DFT results

Formula & Symmetry & System & Method & Remark & Result \\
\hline
Li₂CoTiO₄ & P1̄, no. 2 & - & HSE06 & doubtful: it includes the strain energy of another functional's geometry & relative energy vs. C2/m ordering -75.60 meV atom⁻¹ \\
Cd2Mg6S7Se & Cm & - & PBEsol & - & electron effective mass m* 0.22 m0 \\
CrF₂ & P2₁/c, no. 14 & - & r2SCAN+rVV10 & - & net magnetization 1.33 μB/atom \\
FeCoPd₂ & F4̄3m, no. 216 & on the lattice of FeCoNi2 & r2SCAN & - & net magnetization 1.33 μB/atom \\
CsPbI₃ & I4/mcm, no. 140 & +1.2% uniaxial strain along [100] & AM05 & - & electron effective mass m* 0.18 m0 \\
TaNbC & P3̄m1, no. 164 & -1.5% biaxial strain in the (11-20) plane & HSE06 & - & theoretical energy band gap 0.00 eV \\
Sr₂GeCrO₆ & P3̄m1, no. 164 & - & PBEsol & - & net magnetization 0.20 μB/atom \\
YLuRu₆C₄ & P6/mmm, no. 191 & +2.25% biaxial strain in the (0001) plane & PBEsol & - & average volume per atom 12.5 Å³/atom \\
Pb₇S₄Se₃ & R3̄m, no. 166 & R-3m order with 14% unlike pairs & AM05 & - & total energy minus that of the R3̄m configuration in which 29% of pairs are unlike -0.024 meV atom⁻¹ \\
InNbC2 & P63mc & +2.4% biaxial strain in the (11-20) plane, other dimensions held & PBEsol & - & theoretical direct gap Eg,dir 0.933 eV \\
YAlO₃ & P3m1, no. 156 & - & PBE+U & - & hole effective mass mh* harmonically averaged over directions 1.325 m0 \\
SnGe₂Si₃N₈ & Pm, no. 6 & +2.4% biaxial strain in the (001) plane, other dimensions held & MACE-MPA-0 (machine-learned potential) & - & strain energy 14.72 meV atom⁻¹; average in-plane stress (σxx + σyy)/2 (tensile > 0) 7.646 GPa \\
Sr2HfSnO6 & P4/mmm & - & LDA & - & volumetric mass density 7.125 g/cm3; mean nearest-neighbour (NN) spacing 2.184 Å; cell length a 4.056 Å; cell parameter along the c axis 8.054 Å; average distance from the Sn site to its 4 nearest neighbors 2.016 Å \\
CsInMo₂O₈ & P3̄m1, no. 164 & - & r2SCAN & - & cell length a 5.888 Å; cell parameter along the c axis 8.090 Å; volumetric mass density 3.881 g/cm3; mean nearest-neighbour (NN) spacing 1.914 Å \\
MgTiO₃ & P4mm, no. 99 & - & mBJ & doubtful & hole effective mass mh* harmonically averaged over directions 1.918 m0 \\
cubic K3Sb & Fm-3m & at 2 GPa & r2SCAN & - & wavenumber of the lowest-lying optical phonon at the Brillouin zone centre (negative if imaginary) 79.20 1/cm \\